Simulation summary

Calculations on Y2Ga2AlInN6 (P1) (P1-ordered, unlike-pair fraction 50%) with DFT-PBE yield an energy relative to the P1 order with 71% unlike pairs of -4.325 meV/atom.